DFT results

[optB88-vdW//rev-vdW-DF2] HCN adsorbed on Ru(0001) (remark: the same calculation in rev-vdW-DF2 missed its lab check): adsorption energy, with more negative values meaning stronger binding = -1.86 eV, ΔE_form with CH4, NH3 and H2 gases as the energy reference = 1.23 eV
[r2SCAN ΔSCF on r2SCAN+rVV10 geometries] Mo(110) slab with a p(2×1) array of O adatoms in threefold-coordinated hollows (½ monolayer), surface Mo atom (bonded to O and 10 Mo, and to P of the adsorbate; 1.1 Å below the adsorbate-free surface's top heavy atom) beside intact adsorbed PH3, coverage 0.89 per nm² (remark: its lab check passed, but had no case like this): BE(Mo 3d5/2) relative to the Fermi edge with single-line experimental calibration = 227.91 eV, Mo 3d5/2 CLS relative to the substrate component = 0.02 eV, initial-state term of ΔE_B(Mo 3d5/2) relative to the substrate line = 0.14 eV, final-state component of the Mo 3d5/2 CLS (referenced to the substrate line) = -0.12 eV
[r2SCAN+rVV10] zinc-doped Hf0.5Zr0.5O2 in the polar Pca2_1 phase, Zn on 3.12% of cation sites with compensating V_O on 1.56% of O sites, (001) film at 0% biaxial strain, one quasi-random Zr16Hf15ZnO63 cell: effective coordination number of O = 3.4, average bond length of O = 2.133 Å
[ωB97M-V//r2SCAN+rVV10] bare α-Al2O3(0001), reaction Al* + Hdmae(g) → Al(dmae)* + H* (on O) (dmae = 2-dimethylaminoethoxide) at a top Al atom (originally bonded to 3 O), 1.37 nm² cell (remark: not checked against measurements): reaction energy for uptake of the ligand = -3.57 eV